Computed values

Formula, Symmetry, System, Theory, Remark, Result, experiment
pyrophanite (manganese(II) titanate), -, -, "r2SCAN+U, without spin-orbit coupling, averaged at 300 K, over all directions", -, direction-averaged hole mass 6.35 m_e, -
orthorhombic lithium manganese dioxide, -, -, r2SCAN+U, -, volumetric mass density 4.23 g/cc; E_hull (compound itself excluded from the hull) 10 meV atom⁻¹, density = 4.2 g/cm³ (orthorhombic)
lanthanum tin oxide (LaSnO), P4/nmm, face: (0 0 1), "a learned potential, on slabs that it relaxed and DFT didn't", -, "weighted surface energy ⟨γ⟩ from the Wulff construction (slabs optimised with an ML potential, not with DFT) 0.83 J m-2; fractional contribution of the dominant facet family to the Wulff surface area, using MLFF-relaxed rather than DFT-relaxed slabs 58 %; flatness of the Wulff construction from slabs optimized with a machine-learned interatomic potential and not with DFT 1; elongation of the equilibrium crystal shape from slabs relaxed with a machine-learned potential rather than DFT 1.08; sphericity of the equilibrium crystal shape from slabs relaxed with a machine-learning potential rather than DFT 0.93; Wulff area fraction of {001} from slabs relaxed with a machine-learned potential and not with DFT 3.7 %", -
PbPt7(SO4)8, P-1, -, HSE06, -, average volume per atom 15.6 Å³/atom, -
Cu3BeS4, I-42m, (110) surface, r2SCAN, -, ΔE_ads of undissociated H2O at the r²SCAN level -1.18 eV, -
Mg-Zr-Ir compound Mg2ZrIr3, Cmmm, (0 0 1) facet, PBEsol, -, surface energy σ 2.17 J m-2, -
Mo2Ni, I4/mmm, -, r2SCAN, -, net magnetic moment μ 0.00 μB/atom, -
MnAs2O6, P-31m, (10-12) surface, r2SCAN, -, IP 5.71 eV, -
Cd4SeS3, Pmn2_1, -, GLLB-SC, -, "electronic band gap (DFT, GLLB-SC) 2.18 eV", -
Na7Sr8Mn8CoH48, P1, -, r2SCAN, the magnetic order is undecided, "maximum atomic magnetic moment μ_max 1.75 μB; volume magnetization μ_0M 0.26 T; lowest energy among non-FM spin configurations, referenced to FM 0.0 meV per magnetic atom", -
NdCo2Ga3, Cmcm, (100) surface, r2SCAN, "on the NdGa side of (100), with the saddle 0.24 eV below the gas", r2SCAN E_act for surface dissociation of NH3 (gas-phase initial state) 0.00 eV, -
potassium bismuth oxide (KBiO2), C2/c, -, G0W0 with spin-orbit coupling, -, theoretical band-gap energy 3.38 eV, -